First-principles data

tetragonal Ni3Pt (No. 139) | r2SCAN | Pt local moment 0.40 μB
orthorhombic CsK2SrCl5 (No. 71) | r²SCAN+rVV10 shifted to the HSE06 gap | long-wavelength index of refraction 1.56 | electronic part of the relative permittivity (εel) 2.44 | 589 nm refractive index 1.58 | long-wavelength birefringence 0.011 | Δn at 589 nm 0.012 | Abbe number 47
Na3RuO5 (P3121) | r2SCAN | total magnetic moment per atom 0.00 μ_B/atom
tetragonal Sr5In2Bi (No. 140) | r2SCAN | number of 6p electrons per bismuth atom in filled states 4.8 | occupied Bi 6p band centre relative to EF -2.03 eV
tetragonal Sc5IrGa4 (No. 123) | r2SCAN | density of states at the Fermi level 0.44 per eV per atom
triclinic YPSe2S2 (No. 2) | r²SCAN+rVV10 shifted to the HSE06 gap | theoretical absorption edge offset above Eg 0.13 eV | direct-transition absorption onset at α = 10 × 10⁴ cm⁻¹ 3.28 eV | linear absorption coefficient (direct transitions, 589 nm) 0.00 per μm | η_max of an ideal 0.5 μm thick solar cell (direct transitions only) 9.8 %
NbNiRhZn (I-4m2) | r2SCAN | color coordinate L* 80 | colour parameter a* -2 | CIE b* 2 | C* 3
NbS3-HP (No. 11) | r²SCAN+rVV10 (remark: metallic, and in good metals electrons carry most of the heat) | B/G 1.53 | longitudinal sound velocity 4.58 km s⁻¹ | vt 2.70 km s⁻¹ | Debye-averaged speed of sound 3.00 km s⁻¹ | Debye temperature θD 335 K | κ_min 0.78 W/m·K
hexagonal YMgRu (No. 189) | r2SCAN | Bader volume averaged over Y sites 16.5 Å³ | Bader volume averaged over Mg sites 6.8 Å³ | Bader volume averaged over Ru sites 37.5 Å³
Rb3Ho3US8 (R-3m) | r²SCAN+rVV10 | electron density-of-states effective mass 6.7 m₀ | NC (300 K) 4.4e+20 per cm³ | separation between the lowest conduction band and the next one of the same spin 0.03 eV | mh* 15 m₀ | mdh* 7.7 m₀ | Nv at 300 K 5.4e+20 per cm³
beta-Nb2C (P-31m) | r2SCAN | ε′(633 nm) 6.6 | dielectric loss factor ε″ at 633 nm wavelength 25
tetragonal Cs2ReBrCl5 (No. 107) | r²SCAN+rVV10 shifted to the HSE06 gap | long-wavelength index of refraction 1.86 | electronic part of the relative permittivity (εel) 3.46 | 589 nm refractive index 1.91 | long-wavelength birefringence 0.036 | Δn at 589 nm 0.048 | Abbe number 20
Sr2ZnBi2 (Pbcm) | r²SCAN+rVV10 | hole effective mass along b 0.070 m₀ | mh* (∥ a) 0.37 m₀ | effective hole mass along the crystallographic c axis 0.59 m₀
monoclinic C14H21NO (No. 4) | r²SCAN+rVV10 | number of 2p electrons per nitrogen atom in filled states 3.5 | DOS-weighted average of E − E_VBM over occupied N 2p states -4.06 eV
Ag5Au4Al2 (P2/m) | r2SCAN | unscreened intraband plasma energy 5.81 eV | smallest principal value of unscreened ħω_p 5.33 eV | −ε′/ε″ (633 nm) 0.88 | αs (opaque sample) 27 % | visible light transmittance of a 10 nm film 26 % | spectral extent of optical hyperbolicity 0.00 eV
tetragonal Gd2InGe2 (No. 127), 155Gd Mössbauer resonance | r2SCAN | Gd IS (vs. SmPd3 source) 0.56 mm/s | gadolinium nuclear quadrupole coupling e²Qq 4.42 mm/s | principal EFG component Vzz at the Gd site 10.0 ×10²¹ V/m² | gadolinium electric field gradient (EFG) asymmetry parameter 0.46